Simulation summary

| Crystal | Symmetry | System | Method | Remark | Result |
|---|---|---|---|---|---|
| α-Al2O3(0001), hydroxylated, 15.3 bridging OH groups/nm² | - | reaction O-H* + O-TaCl4* → (O)2TaCl3* + HCl (later ligand exchange; following O-H* + TaCl5 → O-TaCl4* + HCl; the grafted Ta is bonded to one O and two OH of the surface), surface cell area 1.37 nm² | r2SCAN+rVV10 | not checked against measurements | reaction energy to the separated products 0.78 eV; energy change of reaction to the separated products at the most favorable site identified 0.58 eV; energy of reaction to the adsorbed products (desorption not included) 0.37 eV; energy needed to release the adsorbed product into the gas phase 0.41 eV |
| a-Na2Si2O5 | - | reaction Si-O + HF → Si-F + H-O of one molecule with one Si-O bond, at a typical Si–O–Si linkage of 130°, breaking bond 1.64 Å, target Si bonded to 4 O, leaving O to 2 Si | transition-state theory on r2SCAN+rVV10 | not checked against measurements; a learned potential made the glass; other bonds change too; may be several orders of magnitude too high; the search is unsure in glasses with a metal; the highest of 2 saddles; includes the molecule's move from another atom, where it may react more easily; no tunnelling or back reaction | decadic logarithm of the rate coefficient in s⁻¹ for a molecule in the site neighbouring the bond at 25 °C -18.6 |
| reaction Al(N(CH3)2)2(dmap)* → Al(N(CH3)2)(dmap)* + N(CH3)2* on Al-terminated NiAl(100) | - | dmap: 1-dimethylamino-2-propoxide | r2SCAN+rVV10//rev-vdW-DF2 | this method puts whole depositions too far uphill | reaction energy with each species adsorbed separately -0.54 eV |
| tetragonal SrTiO3 | I4/mcm | Mg on Ti's site next to a vacancy of O, charge 0, on the O site with 2 Ti at 1.96 Å and 4 Sr at 2.76 Å, atom: Mg with 5 O at 1.93 to 2.00 Å, part of the defect | r2SCAN ΔSCF | such values missed their lab check, which had only other elements; the frozen core may make Mg's shifts 10 to 20% too large | Mg 2p core-level binding energy shift relative to substitutional Mg on the Ti site in charge state -2 0.35 eV; Mg 2p initial-state CLS vs. Mg_Ti (q = -2) 0.37 eV; final-state relaxation contribution to the Mg 2p BE shift (reference: Mg on the Ti sublattice at charge -2) -0.02 eV |
| diffusion of the Ir vacancy along the Σ5 (310)[001] symmetric tilt grain boundary in CsCl-type IrAl | - | - | r²SCAN | not checked against measurements | migration barrier in the easiest direction minus the bulk's, plus the segregation energy -1.18 eV |
| the reaction Ni(CH2CHCH2)2* → Ni(CH2CHCH2)* + CH2CHCH2* on Ni-terminated δ-Ni2Si(100) (axes b < a < c) precovered with 2.9 N(CH3)2 per nm² | - | 1.05 nm² cell | harmonic transition-state theory on r2SCAN+rVV10//rev-vdW-DF2 | the same calculation in rev-vdW-DF2 missed its lab check on clean surfaces' barriers; the layer rearranges into a higher form than its reference, and a lower one may exist; DFT didn't follow the whole path; may be too fast, as any rise to the separated fragments isn't counted | log10 of the reactive sticking coefficient at 300 °C, neglecting site blocking by the layer 0.0 |
| Si3H8 adsorbed on Si-terminated MnP-type RhSi(011) (axes b < a < c) precovered with 12.6 Si per nm² | - | 1.58 nm² cell | rev-vdW-DF2 | this method missed its lab check on clean surfaces; the search may have missed a lower arrangement of the layer | adsorption energy E_ads (negative = bound) -0.58 eV |
| amorphous mixed oxide of indium, gallium and zinc in the atomic proportions 2:3:1 | - | Zn atom (with a share of the trapped electrons; neighbours O at 1.96 and 2.02 Å; H at 1.84 Å; nearest metal Ga at 2.46 Å; 1.58 Å from the defect) at an O vacancy holding one H (charge -1; as H on metal; the missing O was bonded to 1 In, 2 Ga and 1 Zn; nearest metals Zn at 1.6 Å, Ga at 2.0 Å, Ga at 2.1 Å, In at 2.5 Å and Ga at 2.9 Å) | LAK on r2SCAN geometries | such values missed their lab check; a learned potential made the glass; it may ionize in a larger cell; metals trap two of the electrons, and in HSE06 such forms are almost never as stable as charge +1 | QCC C_Q for Zn-67 21.3 MHz; asymmetry η_Q of the quadrupole coupling tensor 0.68 |
| Ge–O bond cleavage in Ge(OH)3-OGe(OH)3 (a cluster model of GeO2) by F⁻ in aqueous solution | - | 2 additional explicit H₂O, etchant at 1 mol L⁻¹, associative reaction path | PBE0-D3(BJ)/SMD//B3LYP-D4 | this method missed its lab check | G(reactant complex) − G(separated reactants) at 25 °C -15.9 kJ/mol; free energy of the Ge–F bond-forming transition state TS1 relative to the isolated reactants at 25 °C 3.9 kJ/mol; Gibbs free energy of the intermediate (adduct) relative to the separated reactants at 25 °C -14.2 kJ/mol; Gibbs energy of the Ge–O cleavage transition state (TS2) at 25 °C measured from the reactants at infinite separation 37.1 kJ/mol; Gibbs free energy of the product complex relative to the separated reactants at 25 °C -15.5 kJ/mol |
| Zr at the Rh Σ3 (111)[1-10] symmetric tilt GB (fcc) | - | in the boundary plane on an Rh site, 1 solute per 0.75 nm² | r²SCAN | this method missed its lab check | ΔE_seg (bulk Rh substitutional reference, negative = exothermic segregation) 0.00 eV |
| wurtzite GaN with Be on 4.17% of the cation sites and Ti on 4.17% of the cation sites | - | stress-free, one quasi-random Ga44Be2Ti2N48 cell, uniform polarization reversal through the layered hexagonal structure | PBEsol | not checked against measurements | activation barrier for ferroelectric switching 413.7 meV per formula unit; energy offset of the reversed-polarization state from the starting state, without dopant migration -0.7 meV per formula unit; ½ΔP on switching, c-axis component 134.2 μC/cm² |
| amorphous mixed oxide of indium, gallium and zinc in the atomic proportions 5:1:6 | - | Ga atom (bonded to 4 O; 3.82 Å from the defect) at interstitial H (charge -1; as H on metal; nearest metals Zn at 1.6 Å, Zn at 1.9 Å, In at 2.0 Å, Zn at 2.2 Å and In at 3.4 Å) | HSE06 on r2SCAN geometries | such values missed their lab check; a learned potential made the glass; usually not the lowest form at this charge | NQCC C_Q for Ga-71 -6.8 MHz |
| surface reaction OCFO_ads → CFO_ads + O_ads on single-crystal Ir(100) | - | - | harmonic transition-state theory on rev-vdW-DF2 | this method missed its lab check on barriers | log10 of the rate constant of the forward reaction in s⁻¹ at 200 °C 5.5; log10 of the rate constant of the forward reaction in s⁻¹ at 300 °C 6.7; log10 of the rate constant of the forward reaction in s⁻¹ at 400 °C 7.5; log10 of the backward rate constant in site⁻¹ s⁻¹ at 300 °C and unit coverages 6.5 |
| baddeleyite (ZrO2) | - | C-C pair (C_O–C_O), charge +1, at a 3-fold site of O, C1 symmetry, local vibrational mode: the only one, mainly a stretch of C-C | r²SCAN | - | proportion of the vibrational mode's kinetic energy carried by the other atom of the defect's C pair 0.51; KE(C)/KE(mode) for one of the defect's two C atoms 0.49 |
| Cu(hfac)(cod) adsorbed on Al-terminated θ-CuAl2(001) precovered with 13.7 H per nm² | - | 1.83 nm² cell, cod: 1,5-cyclooctadiene, hfac: hexafluoroacetylacetonate | RPBE//rev-vdW-DF2 | the same calculation in rev-vdW-DF2 missed its lab check on clean surfaces; the surface itself rearranges; the layer rearranges into a higher form than its reference, and a lower one may exist; an adsorbed state may be short-lived; it may split as it lands; may include a further rebuilding of the surface | adsorption energy E_ads (negative = bound) -0.49 eV |
| α-cristobalite SiO2(101) with 4.9 single silanols per nm² | - | reaction O-GeCl3* + NH3 → O-GeCl2(NH2)* + HCl (co-reactant's ligand exchange; following O-H* + GeCl4 → O-GeCl3* + HCl; the grafted Ge is bonded to one O of the surface), 1.63 nm² cell | transition-state theory on HSE06-D3(BJ)//r2SCAN+rVV10 with a ωB97M-V cluster correction | r2SCAN+rVV10 missed its lab check on barriers; the products lie above the transition state | common logarithm of the reaction rate in s⁻¹ per open site under 1 Torr of reactant gas at 100 °C 1.2; common logarithm of the reaction rate in s⁻¹ per open site under 1 Torr of reactant gas at 200 °C 1.2; common logarithm of the reaction rate in s⁻¹ per open site under 1 Torr of reactant gas at 300 °C 1.1; common logarithm of the reaction rate in s⁻¹ per open site under 1 Torr of reactant gas at 400 °C 1.2; log10 k for the surface reaction of the adsorbed reactant (k in s⁻¹, 100 °C) 3.0; log10 k for the surface reaction of the adsorbed reactant (k in s⁻¹, 200 °C) 5.0 |